r²SCAN predicts that BaSn2O3 (space group Imma, orthorhombic) has a bulk over shear modulus of 4.15, a longitudinal sound speed of 2.97 km/s, a transverse sound speed of 1.27 km/s, a mean sound speed of 1.43 km/s, a Debye temperature of 153 K and a minimum lattice thermal conductivity of 0.40 W/(m K).